MACE-MPA-0 (machine-learned potential) gives MoW (space group Cmme) a lowest ω_opt(Γ) (< 0 if imaginary) of 102.4 1/cm.
PBE gives SrAg4CS (space group P-6m2) a N(E) within ~0.2 eV of EF of 0.226 states/eV per atom.
PET-MAD-S 1.6 (machine-learned potential) gives AlGaAsSb (space group R3m) (P = 3 GPa) a mean atomic volume of 24.7 A^3/atom.
LDA gives GeSi4C5 (space group I-4) a mean atomic volume of 10.3 A^3/atom.
PBE predicts that ZnCdMgTe3 (space group P3m1) ((0001)-plane biaxial strain: -0.5%) has a hole conductivity effective mass (directional harmonic mean) of 0.231 m0, an E_strain of 0.357 meV atom⁻¹ and a mean in-plane stress σ∥ (positive = tensile) of -0.347 GPa.
rev-vdW-DF2 gives Ge2InSbTe5 (space group P-3m1) (+1.6% biaxial strain in the (0001) plane) a strain perpendicular to the (0001) plane of -1.698 %.
MACE-MPA-0 (machine-learned potential) gives TiHfPb2O6 (space group Imm2) a K0 of 116 GPa.
PBE predicts that CaCoGe2 (space group Immm) has a highest spin magnetic moment among all atomic sites of 0.000 μ_B.
r2SCAN predicts that Ge3Sn (space group P-6m2) has a mean atomic volume of 25.8 A^3/atom.
PBEsol gives TaAlO4 (space group P-4m2) a calculated minimum direct band gap of 3.006 eV.
PBEsol predicts that AgCoRhNb (space group Pmmm) ((001)-plane biaxial strain: +1%) has a mean atomic volume of 14.2 A^3/atom.
r2SCAN gives Al3Ga3PAs5 (space group P3m1) a K0 of 78 GPa.